Computed values

PET-OMat-S (machine-learned potential) run on Hf4CdGaN2 [P-6m2] finished: bulk modulus = 140 GPa